DFT results

| compound | case | functional | κ_Eckart (highest TS, 100 °C) | κ_Eckart (highest TS, 200 °C) | κ_Eckart (highest TS, 300 °C) | κ_Eckart (highest TS, 400 °C) |
|---|---|---|---|---|---|---|
| the gas-phase protolysis AlH(CH3)2 + (CH3)3CNH2 → AlH((CH3)3CNH)(CH3) + CH4 | - | ωB97M-V//ωB97X-D3(BJ) | 3.4 | 2.2 | 1.7 | 1.5 |
| protonolysis reaction HfFI₃(g) + HI(g) → HfI₄(g) + HF(g) | - | ωB97M-V//ωB97X-D3(BJ) | 1.4 | 1.2 | 1.1 | 1.1 |
| the gas-phase oxidative addition Ru(cod)(CO)2 + CH3OH → RuH(CH3O)(cod)(CO)2 | cod: 1,5-cyclooctadiene | ωB97M-V//ωB97X-D3(BJ) | 4 | 2.2 | 1.7 | 1.5 |
| protonolysis reaction SiCl₂F₂(g) + HF(g) → SiClF₃(g) + HCl(g) | - | ωB97M-V//ωB97X-D3(BJ) | 1.4 | 1.3 | 1.2 | 1.1 |